Q: What does ωB97M-V/SMD//B3LYP-D4 give for the aqueous cleavage of the Si-O bond of Si(OH)3-OSi(OH)3 (a cluster model of SiO2) by H3PO4 with H3O⁺ (3 further explicit waters, etchant at 1 mol/L, its parts already together, an alternative to the lowest path found, associative path) (remark: this method missed its lab check)?
A: The effective activation Gibbs energy at 25 °C (maximum rise above the lowest preceding minimum, reactants included) is 76.5 kJ/mol.

Q: What does HSE06 give for C on Ga's site with added H near the interface of Si3N4 on the polar faces of GaN (distance from interface 1 0.5 Å, within GaN, (0001) Ga-face in contact with Si3N4) (remark: one site in one model; includes a wider rearrangement of the stack; not checked against measurements)?
A: The E_b (positive = bound) vs. H_i at 4.9 Å depth in GaN, E_F = E_CBM of GaN is 2.69 eV.

Q: What does PW6B95-D3(BJ)//ωB97X-D3(BJ) give for the complex of AlH(CH3)2 with atomic fluorine that precedes the gas-phase abstraction yielding Al(CH3)2 and HF (calculated as a doublet) (remark: not checked against measurements)?
A: The ΔH_298 with respect to the isolated reactants is -350.0 kJ/mol.

Task: estimate the r²SCAN result for an O atom (bonded to 1 In and 2 Ga at 1.82 to 2.32 Å) in amorphous In-Ga-Zn-O (In:Ga:Zn = 1:2:1) (non-defective cell, melt-quench realization 7) (remark: such values missed their lab check; a learned potential made the glass).
Answer: oxygen-17 quadrupolar coupling C_Q 5.74 MHz and η (EFG) 0.59

Task: estimate the G0W0@ωB97X-D3(BJ)//ωB97X-D3(BJ) result for gaseous Sc(OH)(OEt)2 (name: diethoxo(hydroxo)scandium) (remark: not checked against measurements).
Answer: BE of occupied level 13 (levels counted from the highest, degeneracies grouped) 29.5 eV and BE of occupied level 14 (levels counted from the highest, degeneracies grouped) 38.7 eV

Q: What does r2SCAN+rVV10 give for interstitial Fe in ZnTe (space group F-43m) (remark: the guest may have taken a host atom's site)?
A: The nearest-neighbour Fe–Zn distance, charge state 0 is 2.37 Å and the nearest-neighbour Fe–Zn distance, charge state -1 is 2.44 Å.

Task: estimate the r²SCAN result for GeTe (space group R3m) (polar rhombohedral structure, in biaxial tension in (11-20), equal strains in the plane, free along its normal) (remark: past the first instability in r2SCAN).
Answer: ε_⊥ at biaxial strain ε_∥ = 8% -3.4 %, ε_⊥ at biaxial strain ε_∥ = 10% -4.2 %, ε_⊥ at biaxial strain ε_∥ = 12% -5.1 %, ε_⊥ at biaxial strain ε_∥ = 14% -5.9 % and ε_⊥ at biaxial strain ε_∥ = 16% -6.6 %

Q: What does TASK on r2SCAN+rVV10 geometries give for HfS2 (P-3m1) with N on 2.08% of the S sites (6.2×10²⁰ cm⁻³) (bulk layered crystal, periodic array of neutral dopants, at the undoped r2SCAN+rVV10 lattice, no spin-orbit coupling) (remark: the same calculation in HSE06 missed its lab check)?
A: The m*_opt (holes) is 0.979 m_e and the unscreened plasma energy ħω_p is 0.935 eV.

Q: What does a mean-field microkinetic model on RPBE//rev-vdW-DF2 (worse than guessing on published processes) give for MoCl5/NH3 thermal ALD of Mo2N on Mo/N-terminated β-Mo2N(001) (doses: 10 Pa for 2 s then 100 Pa for 10 s, with 5 s purges) (remark: this model missed its lab check; the model lacks some of a nitride's states, so a lack of growth may be false; saturation is unsure, as dense layers rebuild the surface; no growth of Mo2N, with solid MoCl2 favoured; that may be false, as this functional puts deposition too far uphill)?
A: The net Mo growth per cycle at 100 °C is 0.00 atoms/nm², the net N growth per cycle at 100 °C is 0.00 atoms/nm², the net Mo growth per cycle at 200 °C is 0.00 atoms/nm², the net N growth per cycle at 200 °C is 0.00 atoms/nm², the net Mo growth per cycle at 300 °C is 0.00 atoms/nm² and the net N growth per cycle at 300 °C is 0.019 atoms/nm².

Task: estimate the HSE06 result for a phosphorus-on-silicon substitution neighboring a chlorine-on-carbon substitution (P_Si–Cl_C) in 4H-SiC (space group P63mc) (lowest-energy structure taken separately for each charge) (remark: not checked against measurements).
Answer: lowest eigenvalue of the elastic dipole tensor in charge state +2, with the Fermi level at the VBM (positive for lattice expansion) 7.0 eV, intermediate principal value of the elastic dipole tensor (positive = expansive) for charge state +2, Fermi level at the VBM 15.3 eV and most positive principal value of the elastic dipole tensor for charge state +2, Fermi level pinned at the VBM (positive for an expansive defect) 22.8 eV

Task: estimate the PW6B95-D3(BJ)//ωB97X-D3(BJ) result for the homogeneous gas-phase protolytic reaction between AlH(CH3)2 and HBr producing Al(CH3)2Br and H2.
Answer: H(products) − H(reactants) at 298 K -161.4 kJ/mol

Task: estimate the DD-PBE0 on r2SCAN geometries result for amorphous Hf2Si2O5N2 with one added Co atom (q = 0, average of the lowest-energy sites of the cells) (remark: not checked against measurements; a learned potential made the glass).
Answer: formation energy with μ_Co set to the energy of an isolated Co atom -1.57 eV

Q: What does ωB97M-V//ωB97X-D3(BJ) give for gaseous Mo(CH3S)Cl3?
A: The spin multiplicity of the ground state is 3.

Q: What does harmonic transition-state theory on optB88-vdW//rev-vdW-DF2 give for the reaction Ni(PF3)4* → Ni(PF3)3* + PF3* on Ni/Si-terminated NiSi(111) precovered with 5.2 Cl per nm² (surface cell area 1.54 nm²) (remark: the same calculation in rev-vdW-DF2 missed its lab check on clean surfaces' barriers; the barrier may be too high, as the path starts above the reactants' lowest state; the layer rearranges into a higher form than its reference, and a lower one may exist; the search may have missed a lower arrangement of the layer; may be too fast, as any rise to the separated fragments isn't counted)?
A: The log10(k_1/s⁻¹), forward step, T = 200 °C is -1.7, the log10(k_1/s⁻¹), forward step, T = 300 °C is 1.2, the log10(k_1/s⁻¹), forward step, T = 400 °C is 3.1 and the log10 of the reactive uptake coefficient at 300 °C, excluding site blocking by the layer is -9.8.

Task: estimate the HSE06 on r2SCAN+rVV10 geometries result for wurtzite ZnO with Mn on 4.17% of the cation sites (stress-free, one quasi-random Zn46Mn2O48 cell, lowest unconstrained path found for polarization reversal in 48 formula units).
Answer: theoretical electronic band gap (at the transition state) 1.8 eV

Q: What does r²SCAN give for an O atom (bonded to 3 Ga; 2.26 Å from the defect) at an O vacancy with one H 4.1 Å away (charge +1; as H on metal; the missing O was bonded to 3 Ga; the metals nearest to the vacant site are Ga at 2.2 Å, Ga at 2.6 Å, Ga at 2.9 Å, Ga at 3.1 Å and Ga at 3.1 Å) in amorphous In-Ga-O with In:Ga = 1:5 (remark: such values missed their lab check; a learned potential made the glass; the sign means little, as η is near 1)?
A: The oxygen-17 quadrupolar coupling C_Q is 4.61 MHz and the η (EFG) is 0.91.